First-principles data

We ran PBE on the (100) surface of tetragonal Fe2As (space group P4/nmm) (7.3 Å film) and found that its mean distance to the closest neighbouring atom is 2.408 angstrom, its slab thickness between the outermost nuclei is 6.401 angstrom and its shortest interatomic contact is 2.383 angstrom.

We ran PBE on the (001) surface of Cd2P3Cl (space group C2/c) (15.1 Å film) and found that its mean distance to the closest neighbouring atom is 2.412 angstrom, its slab thickness between the outermost nuclei is 14.17 angstrom and its shortest interatomic contact is 2.173 angstrom.

When the (11-20) surface of Al3InAsSb3 (space group R3m) (4.3 Å film) is calculated with PBEsol, the mean distance to the closest neighbouring atom is 2.659 angstrom, the slab thickness between the outermost nuclei is 4.581 angstrom and the shortest interatomic contact is 2.486 angstrom.

We ran LDA on CsCl-type cerium monotelluride(110) (5.3 Å film) and found that its mean distance to the closest neighbouring atom is 3.203 angstrom, its slab thickness between the outermost nuclei is 2.919 angstrom and its shortest interatomic contact is 3.203 angstrom.